Crystal & Symmetry & Case & Functional & Remark & Result \\
\hline
RhPSe & P2$_1$3 & self-trapped hole (STH) & DFT (r2SCAN) & no self-trapped carrier was found & trapping energy 0.00 eV \\
Sr2CuO2Br & R-3m & Br vacancy & hybrid DFT (HSE06) & further charges may be stable & transition level above valence band (+1/0) 2.78 eV; transition level below conduction band (+1/0) 1.40 eV \\
(110)-oriented Th$_3$Tl$_5$ surface & Cmcm & terminated by a half layer of Tl, with Th beneath & DFT (r2SCAN) & - & tensile surface stress averaged over directions 0.6 N/m \\
(001)-oriented Li$_5$NBr$_2$ surface & Immm & Br-terminated, with 2 Li beneath & DFT (r2SCAN) & - & tensile surface stress averaged over directions 0.3 N/m \\